Calculated properties

PBEsol gives CuRh4 (space group #87) a density of states within about 0.4 eV of the Fermi level of 1.281 states/eV per atom.
SevenNet-0 (machine-learned potential) gives LiCsSO4 (space group #216) a longitudinal speed of sound in a polycrystal of 4.252 km/s, a transverse speed of sound in a polycrystal of 2.191 km/s and an elastic Debye temperature of 280.2 K.
PET-MAD-S 1.6 (machine-learned potential) gives In4YN5 (space group #119) a lowest optical phonon at the zone centre (negative if imaginary) of 73.59 cm⁻¹.
PBEsol gives NiCo2W (space group #139) an elastic constant C13 of 238.8 GPa, an elastic constant C33 of 417.2 GPa, an elastic constant C44 of 177.0 GPa, a Poisson's ratio (Hill average) of 0.301, a longitudinal speed of sound in a polycrystal of 6.010 km/s and a transverse speed of sound in a polycrystal of 3.206 km/s.
r2SCAN gives FePdPt2 (space group P4/mmm) (+0.75% uniaxial strain along [110]) a mean transverse strain of -0.243 %.
PET-OMat-S (machine-learned potential) gives RuTi3 (space group #71) a volume of 15.8 Å³/atom.
MACE-MPA-0 (machine-learned potential) gives AuPdO2 (space group #10) a volume of 13.9 Å³/atom.
PBEsol predicts that ordered Zr0.75Ti0.25N (space group #25) has a density of states within about 0.2 eV of the Fermi level of 0.279 states/eV per atom.
MACE-MPA-0 (machine-learned potential) gives InGaBAlP4 (space group #6) (remark: without LO-TO splitting) a top optical phonon of 504 cm-1.
r2SCAN gives Al4FeNi3 (space group #123) an energy of formation of -0.55 eV/atom.
r2SCAN gives ScGe (space group #63) (+0.8% biaxial strain in the (001) plane) a volume of 19.3 Å³/atom.
PBEsol gives Ag2PtCuAl2 (space group C2) an energy of formation of -0.31 eV/atom.
r2SCAN gives NaZnCdAlSe3S (space group P1) (remark: doubtful) a hole mass (harmonic mean over directions) of 0.474 m_e.
HSE06 gives TiWC2 (space group #157) an elastic constant C33 of 530.9 GPa, an elastic constant C44 of 112.5 GPa, a Poisson's ratio (Hill average) of 0.336, a longitudinal speed of sound in a polycrystal of 6.388 km/s, a transverse speed of sound in a polycrystal of 3.176 km/s and an elastic Debye temperature of 475.9 K.
HSE06 predicts that AlB2P2As (space group I-4m2) (+2% biaxial strain in the (001) plane) has a calculated smallest direct gap of 1.436 eV.
PBEsol gives WTi2B6 (space group #166) a lowest optical phonon at the zone centre (negative if imaginary) of 216.3 cm⁻¹.